Computed values

According to transition-state theory on optB88-vdW//r²SCAN+rVV10, the reaction Ru(tmm)(CO)3 → Ru(tmm)(CO)2* + CO (Ru(tmm)(CO)3 = tricarbonyl(trimethylenemethane)ruthenium) at a full inhibitor layer of butanoic acid (bound by nPrCOOH + OH* → C4H7O2* + H2O; 3.4 per nm²) on amorphous SiO2 with 4.1 OH per nm² (1.45 nm² cell, gas at 10 Pa) (remark: not checked against measurements; one patch of a glass that a learned potential made; the separated products may be too high; the slab has a lower form; with estimated vibrations) has an E_a,des of the gaseous product at 250 °C (Arrhenius) of 0.38 eV and a log10 of the desorption rate constant of the gaseous product in s⁻¹ at 250 °C of 11.5. According to transition-state theory on HSE06-D3(BJ)//r²SCAN+rVV10, the reaction NH2* + MeSH → SMe* + NH3 (MeSH = methanethiol) on amorphous Si3N4 surface with 4.3 NH2 nm⁻² and 4.3 NH nm⁻² (1.16 nm² cell, gas at 10 Pa) (remark: not checked against measurements; its edge-sharing tetrahedra may be unusually reactive; one patch of a glass that a learned potential made; the slab has a lower form) has an E_a,des of the gaseous product at 250 °C (Arrhenius) of 0.47 eV and a log10 of the desorption rate constant of the gaseous product in s⁻¹ at 250 °C of 10.1. According to transition-state theory on r²SCAN+rVV10, the reaction O-H* + RuCpEt(CO)2 → O-RuEt(CO)2* + CpH (RuCpEt(CO)2 = dicarbonyl(cyclopentadienyl)(ethyl)ruthenium) on amorphous HfO2 with 6.7 OH per 100 Å² of surface (1.19 nm² cell, gas at 10 Pa) (remark: not checked against measurements; one patch of a glass that a learned potential made) has an E_a,des of the gaseous product at 250 °C (Arrhenius) of 0.54 eV, a base-10 logarithm of the Arrhenius A factor for release of the gaseous product from the surface, in s⁻¹, at 250 °C of 17.4 and a log10 of the desorption rate constant of the gaseous product in s⁻¹ at 250 °C of 12.2. At the transition-state theory on rev-vdW-DF2//r²SCAN+rVV10 level, the reaction [C8H17S]* + MoO2Cl2 → Cl* + [C8H17S]MoO2Cl at a full inhibitor layer of 1-octanethiol (bound by OctSH + OH* → C8H17S* + H2O; 4.5 per nm²), less one molecule per cell, on amorphous Al2O3 with 7.2 OH per 100 Å² of surface (1.11 nm² cell, gas at 10 Pa) (remark: not checked against measurements; one patch of a glass that a learned potential made; the slab has a lower form; with estimated vibrations) shows an E_a,des of the gaseous product at 400 °C (Arrhenius) of 1.00 eV and a log10 of the desorption rate constant of the gaseous product in s⁻¹ at 400 °C of 11.9.